We ran DFT-PBE on C15 Al2Ca [Fd-3m] and found that its a is 8.005 Å. Experiment gives Al2Ca (Fd-3m) a = 8.02 Å (C15 Laves).